DFT results

Compound & Symmetry & System & Functional & Mean distance to the nearest neighbour [Å] & Distance between the film's outermost nuclei [Å] & Shortest distance between two atoms [Å] \\
\hline
CuTiO$_2$ & R-3m & (11-20)-oriented surface, 5.8 Å thick film & DFT (PBEsol) & 1.880 & 4.380 & 1.842 \\
CoCuGa3 & P3m1 & (11-20) surface, 6.2 Å film & DFT (PBE) & 2.439 & 4.339 & 2.359 \\
NbMo & Cmmm & (010) surface, 13.6 Å film & DFT (PBEsol) & 2.721 & 11.37 & 2.660 \\
In3PAs2 & C2221 & (110) surface, 11.4 Å film & DFT (PBEsol) & 2.589 & 10.19 & 2.524 \\